Computed values

Within PBEsol (partly with r2SCAN force constants) + T-matrix and Boltzmann transport, a Se atom occupying a N lattice site (SeN) in β-Si<sub>3</sub>N<sub>4</sub> (N position 2c on the triad axis, defect charge -1, n<sub>defect</sub> = 1 × 10²⁰ cm⁻³, carrier–phonon scattering omitted, orientation-averaged) (remark: the same calculation in r2SCAN missed its lab check on dopants that give free carriers; the defect's scattering is probably a little low; may not be converged in the phonon mesh; this method makes the pure crystal's conductivity far too high) is found to have a lattice thermal conductivity at 300 K (with only the defect's force-constant change) of 87.4 W/(m K).

A H atom occupying a Sb lattice site (HSb) in AlSb (charge state 0, optimized geometry with off-center H, similar to an interstitial-vacancy complex) was studied in r2SCAN + T-matrix and Boltzmann transport (remark: this method missed its lab check; rough, as it's largely extrapolated to long waves; rough, as an atom is too loosely held to be harmonic), where its lattice thermal conductivity at 300 K (1e21 defects/cm³) equals 3.22 W/(m K).

Interstitial F (F<sub>i</sub>) in 4H-SiC (polytype 4H, defect charge +1, defect conc. 1E20/cm3, excl. free-carrier scattering, directional avg.) was studied in PBEsol (partly with r2SCAN force constants) + T-matrix and Boltzmann transport (remark: the same calculation in r2SCAN missed its lab check on dopants that give free carriers; the defect's scattering is probably a little low; rough, as an atom is too loosely held to be harmonic), where its lattice thermal conductivity at 300 K (with only the defect's force-constant change, as if it had no mass) equals 259 W/(m K).

A Na atom occupying a Ga lattice site (NaGa) in GaN (q = +1, 3 unpaired e⁻, directional avg., excl. free-carrier scattering) was studied in HSE06 (partly with r2SCAN force constants) + T-matrix and Boltzmann transport (remark: the same calculation in r2SCAN missed its lab check on dopants that give free carriers; the defect's scattering is probably a little low; leaves out scattering by the defect's spin or reorientation; the change in the bonds probably reaches beyond the atoms calculated; rough, as it's largely extrapolated to long waves; from a small supercell, whose images affect the defect strongly), where its lattice thermal conductivity at 300 K (1e21 defects/cm³) equals 25.4 W/(m K).